DFT results

## cancrinite-type SiO2 at 3 bar and 365 K, Xe alone
The DFT code (rVV10) results
heat of adsorption: 38.8 kJ/mol
barrier through the crystal: 0.0987 RT
log10 of the Henry constant in mmol/(g bar): 1.72